First-principles data

Compound & Space group & System & Method & Remark & Result \\
\hline
Cd2Zn3S3Se2 & R3m & +0.8% uniaxial strain along [0001] & DFT-PBEsol & - & E_strained − E_unstrained 0.365 meV per atom; uniaxial stress (tension positive) 0.748 GPa \\
cubic TaCo intermetallic & Pm-3m, #221 & - & hybrid DFT (HSE06) & not the ground state & volume per atom 14.7 A^3/atom \\
Cr2ZnN & P63/mmc & - & DFT (r2SCAN) & - & ΔEf -0.11 eV/atom \\
monoclinic InGa5Al2As8 (indium gallium aluminum arsenide) & C2, #5 & pressure: 3 GPa & DFT (r2SCAN) & - & directionally averaged hole effective mass (harmonic mean) 0.177 m_e \\
hexagonal Zr2Rh2GaAl intermetallic & P-6m2, #187 & - & MACE-MPA-0 (machine-learned potential) & - & elastic stiffness constant C44 31.33 GPa; Poisson's ratio νH in the Hill approximation 0.368; speed of sound (longitudinal, polycrystalline) 5.027 km/s; polycrystalline transverse sound velocity 2.296 km/s; ΘD (elastic) 299.2 K \\
NbCu2Al & P63/mmc & - & PET-OMat-S (machine-learned potential) & - & volume per atom 14.5 A^3/atom \\
Al2PAs & R3m & - & hybrid DFT (HSE06) & - & energy relative to the I-42d ordering 5.238 meV per atom \\
monoclinic Cu4ZnCdSn2S8 & C2, #5 & +1% (001) biaxial strain & HSEsol & - & theoretical electronic band gap 1.24 eV \\